Simulation summary

crystal  symmetry  case  theory  result
Ga2AlP3  I-4m2, No. 119  (100) face, 3.9 Å film  PBE+D3  ionization energy 5.62 eV
BiSbSeTe2  -  As substituting for Se in a sheet, 1 in 4  GGA-PBE  work function 5.09 eV
In2Ga2As3N  Fmm2, No. 42  -  GGA-PBEsol  energy of mixing from InGaN2 and InGaAs2 in the P-4m2 structure 87.60 meV/atom
Mg6O5S  P2/m  neutral O vacancy (site 2 of 3), 24-atom cell, from the pure elements  GGA-PBEsol  formation energy 6.60 eV